formula & case & method & remark & result \\
\hline
(111) surface of germanium with every outermost atom terminated by a single hydrogen atom & etch step (*Ge)3GeH + H2O(g) → (*Ge)2GeH(OH) + *GeH (H2O breaking the Ge-Ge back bond), simulation cell of 1.25 nm² & transition-state theory on HSE06-D3(BJ)//r²SCAN+rVV10 with a ωB97M-V cluster correction & r2SCAN+rVV10 missed its lab check on barriers & decadic logarithm of the barrier-crossing frequency per vacant site in s⁻¹ from the gas at 1 Torr and 25 °C -31.0; decadic logarithm of the barrier-crossing frequency per vacant site in s⁻¹ from the gas at 1 Torr and 250 °C -16.6; decadic logarithm of the barrier-crossing frequency per vacant site in s⁻¹ from the gas at 1 Torr and 600 °C -8.8; log10 of the rate constant in s⁻¹ for passage from the adsorbed state through the TS at 25 °C -24.7 \\
SiO$_2$(101) surface in the α-cristobalite phase with a silanol number of 4.9 OH/nm² (single silanols) & etch step (*O)2Si(OH)2 + H2O(g) → (*O)Si(OH)3 + *OH (H2O breaking the Si-O back bond, with a neighbouring group of the surface as the proton's relay; once the site has reacted with 1 H2O), simulation cell of 1.63 nm² & transition-state theory on r²SCAN+rVV10 & this method missed its lab check on barriers; a higher saddle may lie on the way & decadic logarithm of the barrier-crossing frequency per vacant site in s⁻¹ from the gas at 1 Torr and 250 °C -10.5; decadic logarithm of the barrier-crossing frequency per vacant site in s⁻¹ from the gas at 1 Torr and 600 °C -5.9; log10 of the rate constant in s⁻¹ for passage from the adsorbed state through the TS at 25 °C -19.4; log10 of the rate constant in s⁻¹ for passage from the adsorbed state through the TS at 250 °C -6.2; log10 of the rate constant in s⁻¹ for passage from the adsorbed state through the TS at 600 °C 0.7 \\
beta-Si$_3$N$_4$ (0001) surface, 6.0 NH$_2$/nm² + 6.0 NH/nm² & reaction N-SiH2(NEt2)* + NH3 → N-SiH2(NH2)* + HNEt2 (co-reactant's ligand exchange; following N-H* + SiH2(NEt2)2 → N-SiH2(NEt2)* + HNEt2; the grafted Si is bonded to one NH of the surface), A = 1.50 nm² per surface cell & transition-state theory on RPBE//r²SCAN+rVV10 & r2SCAN+rVV10 missed its lab check on barriers & log10 of the number of barrier crossings per second per free site from the gas at 1 Torr, 100 °C -16.3; log10 of the number of barrier crossings per second per free site from the gas at 1 Torr, 200 °C -12.5; log10 of the number of barrier crossings per second per free site from the gas at 1 Torr, 300 °C -10.0; log10 of the number of barrier crossings per second per free site from the gas at 1 Torr, 400 °C -8.3 \\
aminated m-HfO$_2$(001) (3.8 bridging NH$_2$/nm², 3.8 bridging OH/nm²) & etch step *Hf + *OH + HCl(g) → *Hf-Cl + H2O(g) (HCl turning OH into H2O), surface area of 1.06 nm² per cell & transition-state theory on ωB97M-V//r²SCAN+rVV10 & not checked against measurements; the products lie above the transition state; the surface is metastable, as it has a lower form & common logarithm of the reaction frequency per free site in s⁻¹ at 25 °C, gas supplied at 1 Torr 3.4; common logarithm of the reaction frequency per free site in s⁻¹ at 250 °C, gas supplied at 1 Torr 3.0; common logarithm of the reaction frequency per free site in s⁻¹ at 600 °C, gas supplied at 1 Torr 2.8; lg(k/s⁻¹) at 25 °C, reactant already adsorbed 9.2; lg(k/s⁻¹) at 250 °C, reactant already adsorbed 10.4 \\
(110) surface of silicon with every outermost atom terminated by a single hydrogen atom & etch step (*Si)(*SiH)SiF2 + HCl(g) → (*Si)SiClF2 + *SiH2 (HCl breaking the Si-Si chain bond; once the site has reacted with 1 HF), simulation cell of 1.25 nm² & transition-state theory on rev-vdW-DF2//r²SCAN+rVV10 & r2SCAN+rVV10 missed its lab check on barriers & decadic logarithm of the barrier-crossing frequency per vacant site in s⁻¹ from the gas at 1 Torr and 25 °C -13.8; decadic logarithm of the barrier-crossing frequency per vacant site in s⁻¹ from the gas at 1 Torr and 250 °C -6.7; decadic logarithm of the barrier-crossing frequency per vacant site in s⁻¹ from the gas at 1 Torr and 600 °C -2.8; log10 of the rate constant in s⁻¹ for passage from the adsorbed state through the TS at 25 °C -7.6; log10 of the rate constant in s⁻¹ for passage from the adsorbed state through the TS at 250 °C 0.7 \\
Si$_{0.5}$Ge$_{0.5}$(100)-2×1 capped with one H per dimer atom & etch step (*Si)2(*SiH)GeH + HF(g) → (*Si)(*SiH)GeHF + *SiH (HF breaking the Ge-Si back bond), reactant-state bonds at one Ge centre: r(Ge–H) = 1.54 Å, r(Ge–Si) = 2.40/2.41/2.44 Å, cell area = 1.22 nm² & transition-state theory on RPBE//r²SCAN+rVV10 & r2SCAN+rVV10 missed its lab check on barriers; a lower path may exist; one random arrangement of the alloy & common logarithm of the reaction frequency per free site in s⁻¹ at 25 °C, gas supplied at 1 Torr -26.0; common logarithm of the reaction frequency per free site in s⁻¹ at 250 °C, gas supplied at 1 Torr -13.4; common logarithm of the reaction frequency per free site in s⁻¹ at 600 °C, gas supplied at 1 Torr -6.6 \\
α-AlF$_3$(01$\bar{1}$2) at the pentacoordinated surface site & ligand transfer F* + SiCl4 → Cl* + SiFCl3, which hands Cl to a top Al atom (originally bonded to 5 F), surface area of 1.92 nm² per cell & transition-state theory on RPBE//r²SCAN+rVV10 & r2SCAN+rVV10 missed its lab check on barriers; the products lie above the transition state; this method's largest rise lies between other states & common logarithm of the reaction frequency per free site in s⁻¹ at 150 °C, gas supplied at 1 Torr -10.5; common logarithm of the reaction frequency per free site in s⁻¹ at 250 °C, gas supplied at 1 Torr -8.4; common logarithm of the reaction frequency per free site in s⁻¹ at 350 °C, gas supplied at 1 Torr -7.0 \\
LaF3(0001) & ligand transfer F* + SiCl4 → Cl* + SiFCl3, which hands Cl to a top La atom (originally bonded to 9 F; already with 1 Cl in place of as many F), 1.33 nm² cell & transition-state theory on rev-vdW-DF2//r²SCAN+rVV10 & r2SCAN+rVV10 missed its lab check on barriers; other bonds change too; the barrier may be largely the molecule's release from another site & common logarithm of the reaction frequency per free site in s⁻¹ at 150 °C, gas supplied at 1 Torr 0.1; common logarithm of the reaction frequency per free site in s⁻¹ at 250 °C, gas supplied at 1 Torr 0.3; common logarithm of the reaction frequency per free site in s⁻¹ at 350 °C, gas supplied at 1 Torr 0.5; lg(k/s⁻¹) at 150 °C, reactant already adsorbed 6.0; lg(k/s⁻¹) at 250 °C, reactant already adsorbed 7.1; lg(k/s⁻¹) at 350 °C, reactant already adsorbed 7.9 \\
bare (100) surface of MgO & etch step Br2(g) → Br (on 1 Mg) + Br (on 1 O) (Br2 breaking its Br-Br bond), simulation cell of 1.41 nm² & transition-state theory on r²SCAN+rVV10 & not checked against measurements & decadic logarithm of the barrier-crossing frequency per vacant site in s⁻¹ from the gas at 1 Torr and 250 °C 0.2; decadic logarithm of the barrier-crossing frequency per vacant site in s⁻¹ from the gas at 1 Torr and 600 °C 1.2; log10 of the rate constant in s⁻¹ for passage from the adsorbed state through the TS at 25 °C -5.2; log10 of the rate constant in s⁻¹ for passage from the adsorbed state through the TS at 250 °C 2.6; log10 of the rate constant in s⁻¹ for passage from the adsorbed state through the TS at 600 °C 6.7 \\
GaN (0001) face covered with adsorbed hydrogen & reaction InCH3(g) + H* → InH(CH3)* (insertion in a surface bond) at a surface Ga atom, θ_H = 0.75 ML, cell area 1.05 nm² & transition-state theory on HSE06-D3(BJ)//r²SCAN+rVV10 & not checked against measurements & log10 of the number of barrier crossings per second per free site from the gas at 1 Torr, 1100 °C 4.4; common logarithm of the rate constant in s⁻¹ for the adsorbed reactant to cross the barrier at 700 °C 4.0; common logarithm of the rate constant in s⁻¹ for the adsorbed reactant to cross the barrier at 900 °C 5.5; common logarithm of the rate constant in s⁻¹ for the adsorbed reactant to cross the barrier at 1100 °C 6.6 \\
clean Ge$_{0.875}$Sn$_{0.125}$(001)-(2×1), coherently strained to the Ge lattice constant (−1.9%) & reaction AsH3(g) → AsH2* + H* (dissociative adsorption) at the two atoms of one dimer (bare Ge and bare Ge), A = 2.56 nm² per surface cell & transition-state theory on rev-vdW-DF2//r²SCAN+rVV10 & r2SCAN+rVV10 missed its lab check on barriers; one random arrangement of the alloy & log10 of the number of barrier crossings per second per free site from the gas at 1 Torr, 300 °C 0.7; log10 of the number of barrier crossings per second per free site from the gas at 1 Torr, 400 °C 1.0; log10 of the number of barrier crossings per second per free site from the gas at 1 Torr, 500 °C 1.2; common logarithm of the rate constant in s⁻¹ for the adsorbed reactant to cross the barrier at 300 °C 6.5; common logarithm of the rate constant in s⁻¹ for the adsorbed reactant to cross the barrier at 400 °C 7.4; common logarithm of the rate constant in s⁻¹ for the adsorbed reactant to cross the barrier at 500 °C 8.0 \\
otherwise H-covered diamond(001)-2×1 & reaction C2H4(g) → C2H4* (addition to dangling bonds; one C atom bonds to the bare site) at a bare C atom, H on an adjacent C, 1.01 nm² surface cell & transition-state theory on ωB97M-V//r²SCAN+rVV10 & r2SCAN+rVV10 missed its lab check on barriers & log10 of the number of barrier crossings per second per free site from the gas at 1 Torr, 700 °C 2.1; log10 of the number of barrier crossings per second per free site from the gas at 1 Torr, 900 °C 2.3; log10 of the number of barrier crossings per second per free site from the gas at 1 Torr, 1100 °C 2.4 \\
ZrF$_4$(100) in the β phase & ligand transfer F* + BCl3 → Cl* + BFCl2, which hands Cl to a top Zr atom (originally bonded to 6 F; already with 2 Cl in place of as many F), surface area of 1.54 nm² per cell & transition-state theory on HSE06-D3(BJ)//r²SCAN+rVV10 & r2SCAN+rVV10 missed its lab check on barriers & common logarithm of the reaction frequency per free site in s⁻¹ at 150 °C, gas supplied at 1 Torr -4.7; common logarithm of the reaction frequency per free site in s⁻¹ at 250 °C, gas supplied at 1 Torr -3.5; common logarithm of the reaction frequency per free site in s⁻¹ at 350 °C, gas supplied at 1 Torr -2.8; lg(k/s⁻¹) at 150 °C, reactant already adsorbed 1.1; lg(k/s⁻¹) at 250 °C, reactant already adsorbed 3.2; lg(k/s⁻¹) at 350 °C, reactant already adsorbed 4.6 \\
InP(100)-(2×2), ending in P dimers with one H each & etch step *In + *PH2 + HF(g) → *In-F + PH3(g) (HF turning PH2 into PH3; once the site has reacted with 1 HF), surface area of 1.39 nm² per cell & transition-state theory on HSE06-D3(BJ)//r²SCAN+rVV10 & not checked against measurements; a spin crossing wasn't calculated; the products lie above the transition state & common logarithm of the reaction frequency per free site in s⁻¹ at 25 °C, gas supplied at 1 Torr 0.7; common logarithm of the reaction frequency per free site in s⁻¹ at 250 °C, gas supplied at 1 Torr 1.4; common logarithm of the reaction frequency per free site in s⁻¹ at 600 °C, gas supplied at 1 Torr 1.9; lg(k/s⁻¹) at 25 °C, reactant already adsorbed 2.6; lg(k/s⁻¹) at 250 °C, reactant already adsorbed 6.6; lg(k/s⁻¹) at 600 °C, reactant already adsorbed 8.7 \\
hydroxylated monoclinic ZrO2(001), with 7.5 bridging OH per nm² & reaction O-Hf(NEtMe)3* + H2O → O-Hf(NEtMe)2(OH)* + HNEtMe (co-reactant's ligand exchange; following O-H* + Hf(NEtMe)4 → O-Hf(NEtMe)3* + HNEtMe; the grafted Hf is bonded to two O and one OH of the surface), 1.07 nm² cell & transition-state theory on r²SCAN+rVV10 & this method missed its lab check on barriers; a higher saddle may lie on the way; the barrier may be largely the molecule's release from another site & log10 of the number of barrier crossings per second per free site from the gas at 1 Torr, 200 °C 3.0; log10 of the number of barrier crossings per second per free site from the gas at 1 Torr, 300 °C 2.8; log10 of the number of barrier crossings per second per free site from the gas at 1 Torr, 400 °C 2.6; common logarithm of the rate constant in s⁻¹ for the adsorbed reactant to cross the barrier at 100 °C 2.2; common logarithm of the rate constant in s⁻¹ for the adsorbed reactant to cross the barrier at 200 °C 4.4; common logarithm of the rate constant in s⁻¹ for the adsorbed reactant to cross the barrier at 300 °C 5.7 \\
clean Si(001)-2×1, with one Ga atom just under the site & reaction Si2H6(g) → Si2H5* + H* (dissociative adsorption) at the two atoms of one dimer (bare Si and bare Si), 2.36 nm² cell & transition-state theory on RPBE//r²SCAN+rVV10 & r2SCAN+rVV10 missed its lab check on barriers & log10 of the number of barrier crossings per second per free site from the gas at 1 Torr, 400 °C -1.6; log10 of the number of barrier crossings per second per free site from the gas at 1 Torr, 600 °C -1.0; log10 of the number of barrier crossings per second per free site from the gas at 1 Torr, 800 °C -0.5; log10 of the number of barrier crossings per second per free site from the gas at 1 Torr, 1000 °C -0.2 \\